Calculated properties

| Formula | Symmetry | Case | Functional | Result |
|---|---|---|---|---|
| BaAg2GeSeS3 | Cm | electron carriers | HSE06 + spin-orbit coupling | maximum PF/τ at 300 K 2.0 ×10¹⁰ W/(m K² s); maximum PF/τ at 600 K 6.1 ×10¹⁰ W/(m K² s); maximum PF/τ at 900 K 13 ×10¹⁰ W/(m K² s) |
| ordered Mg0.25Zn0.75Se | I-42m | - | r2SCAN meta-GGA | max. phonon frequency 315 1/cm; zone-center wavenumber ν_LO of the highest longitudinal mode 315 1/cm; average phonon frequency ⟨ω⟩ 163 1/cm; Debye temperature Θ_D based on the mean phonon frequency ⟨ω⟩ 313 K; widest gap in the phonon density of states 51 1/cm; ZPE 30.3 meV/atom |
| pyrochlore Y2Ti2O7 | Fd-3m | electrons | r2SCAN + spin-orbit coupling | maximum PF/τ at 300 K 12 ×10¹⁰ W/(m K² s); maximum PF/τ at 600 K 29 ×10¹⁰ W/(m K² s); maximum PF/τ at 900 K 34 ×10¹⁰ W/(m K² s) |
| BaSm2S4 | Pnma | for T = 300 K | r2SCAN+rVV10 | phonon thermal conductivity (κ_ph) 2.8 W m⁻¹ K⁻¹; lattice contribution to thermal conductivity in the isotopically pure limit 2.8 W m⁻¹ K⁻¹; lattice thermal conductivity at a grain size of 100 nm 1.9 W m⁻¹ K⁻¹; lattice component of thermal diffusivity 1.9 mm²/s; constant-volume heat capacity 1.46 MJ/(m³ K); heat-capacity-weighted anharmonic linewidth-to-frequency ratio in percent 1.8 |